At the DFT (PBEsol) level, ordered Nb0.25Ta0.75O2 (space group C2/m) shows a density of electronic states g(E) within roughly 0.4 eV on either side of the Fermi level of 0.412 states/eV per atom.